First-principles data

La₂ZnP in Cmcm was studied in r2SCAN+rVV10, where its electrons per atom (filled shells, P 3p) equals 3.8 and its band centre from the Fermi level (filled shells, P 3p) equals -2.35 eV.